| compound | space group | case | method | result |
|---|---|---|---|---|
| Sr₂NH (strontium nitride hydride) | #227 | - | DSH | theoretical E_gap 3.0 eV |
| Al2Si2O7 | - | (010) film, about 12 Å thick (on the ordered crystal's own axes) | HSE06 | ionization potential 8.8 eV |